First-principles data

formula & system & functional & remark & vacuum potential energy step change from the unmodified surface, relative to the deep-slab potential [eV] \\
\hline
surface formed by adsorbing HBr on bare rutile TiO$_2$(110) at an areal density of 1.7 nm⁻² & 1.15 nm² cell & r2SCAN+rVV10 & sensitive to the slab's thickness & 0.28 \\
β-Si$_3$N$_4$(0001) precovered with 6.0 F/nm² and 6.0 NH/nm², with 1.3 N/nm² each then replaced by 3 F & 1.50 nm² cell & RPBE//r2SCAN+rVV10 & a rebuilt layer, which a real surface needn't reach & 0.40 \\
initially clean amorphous InGaZnO$_4$ after adsorption of 12.0 HF/nm² & 1.16 nm² cell & RPBE//r2SCAN+rVV10 & a rebuilt layer, which a real surface needn't reach; one patch of a glass that a learned potential made & 0.92 \\
initially bare Ge(100), with buckled dimers (p(2×2)), after adsorbing 4.7 Br per nm² & 1.28 nm² cell & rev-vdW-DF2//r2SCAN+rVV10 & r2SCAN+rVV10 missed its lab check on level shifts & 1.01 \\
F-bearing a-Al$_2$O$_3$ in a rearranged geometry after 1:2 exchange of O for F at 1.8 O sites/nm² & 1.11 nm² cell & rev-vdW-DF2//r2SCAN+rVV10 & a rebuilt layer, which a real surface needn't reach; one patch of a glass that a learned potential made & 0.37 \\
initially bare MgO(100) after substitution of 2.8 O per nm², each by 2 F & 1.41 nm² cell & RPBE//r2SCAN+rVV10 & a rebuilt layer, which a real surface needn't reach & 0.91 \\
S-substituted monoclinic HfO$_2$($\bar{1}$11) (6.9 O/nm² replaced, initially bare surface) & 1.31 nm² cell & RPBE//r2SCAN+rVV10 & a rebuilt layer, which a real surface needn't reach & 1.01 \\
silicon (111), monolayer hydrogen-terminated (one H per top Si atom), after 5.2 H per nm² are replaced by iodine & 1.15 nm² cell & RPBE//r2SCAN+rVV10 & r2SCAN+rVV10 missed its lab check on level shifts & 0.32 \\
a rearranged form of amorphous SiO2 with F, after replacing 4.1 O per nm² by 2 F each & 1.45 nm² cell & RPBE//r2SCAN+rVV10 & a rebuilt layer, which a real surface needn't reach; one patch of a glass that a learned potential made & 0.10 \\
pristine GaAs(110) after adsorption of 2.2 HF/nm² & 1.35 nm² cell & rev-vdW-DF2//r2SCAN+rVV10 & r2SCAN+rVV10 missed its lab check on level shifts & 0.60 \\
a rearranged form of hydroxylated hexagonal La2O3(0001), with OH, after adsorbing 3.3 HCl per nm² & 1.20 nm² cell & RPBE//r2SCAN+rVV10 & a rebuilt layer, which a real surface needn't reach & 2.23 \\
GaN(0001), with OH on three in four of the top Ga atoms and H2O on the rest, after adsorbing 1.0 HF per nm² & 1.05 nm² cell & HSE06//r2SCAN+rVV10 & the polar slab has an unscreened field; the starting surface has a lower form & 0.10 \\
(010)-oriented β-Ga$_2$O$_3$ with a hydroxylated surface (5.8 terminal and 5.8 bridging OH/nm² before exchange) on which bromine has displaced 11.6 OH/nm² & 1.37 nm² cell & rev-vdW-DF2//r2SCAN+rVV10 & a rebuilt layer, which a real surface needn't reach & 1.41 \\
initially bare diamond(100), with symmetric dimers (2×1), after adsorbing 11.9 F per nm² & 1.01 nm² cell & RPBE//r2SCAN+rVV10 & r2SCAN+rVV10 missed its lab check on level shifts; r2SCAN+rVV10's magnetism here may be an artefact & 1.15 \\
(111) surface of cubic bixbyite In$_2$O$_3$, initially clean, after substitution of 2 F for each of 10.1 O atoms per nm² & 1.78 nm² cell & rev-vdW-DF2//r2SCAN+rVV10 & a rebuilt layer, which a real surface needn't reach & 1.28 \\
OH-covered m-ZrO$_2$($\bar{1}$11) with 4.5 nm⁻² bridge-bonded OH, after one-for-one Cl-for-OH exchange of 0.8 OH nm⁻² & 1.33 nm² cell & rev-vdW-DF2//r2SCAN+rVV10 & - & 0.29 \\
Si$_{0.5}$Ge$_{0.5}$(100)-(2×1), with one H on each dimer atom, after replacing 6.5 H per nm² by I & 1.23 nm² cell & r2SCAN+rVV10 & one random arrangement of the alloy; this method missed its lab check on level shifts & 0.72 \\
InP(110) slab, initially bare, with F surface coverage of 16.3 atoms per square nanometre & 1.47 nm² cell & r2SCAN+rVV10 & a rebuilt layer, which a real surface needn't reach; this method missed its lab check on level shifts & 0.49 \\
(111) surface of cubic bixbyite Y$_2$O$_3$, initially clean, after substitution of 2 Cl for each of 1.5 O atoms per nm² & 1.94 nm² cell & rev-vdW-DF2//r2SCAN+rVV10 & - & 0.87 \\
pristine AlN(10$\bar{1}$0) after adsorption of 9.7 HCl/nm² & 0.93 nm² cell & RPBE//r2SCAN+rVV10 & a rebuilt layer, which a real surface needn't reach & 2.65 \\
Cl-exchanged hydroxylated wurtzite ZnO(0001) (initially 5.6 bridging OH per nm², 0.9 OH per nm² converted to Cl) & 1.08 nm² cell & RPBE//r2SCAN+rVV10 & a rebuilt layer, which a real surface needn't reach; the polar slab has an unscreened field & 0.71 \\
(0001) face of 4H-SiC, each outermost silicon atom capped by one OH, after exchanging 3.1 OH per square nanometer for chlorine & 0.98 nm² cell & HSE06//r2SCAN+rVV10 & on the hexagonally stacked one of this polytype's two terraces; r2SCAN+rVV10 missed its lab check on level shifts; the starting surface has a lower form & 0.39 \\
structure obtained from a monolayer of MoS$_2$ by exchanging 8.6 S/nm² for 2 O apiece & 1.40 nm² cell & RPBE//r2SCAN+rVV10 & a rebuilt layer, which a real surface needn't reach & 1.52 \\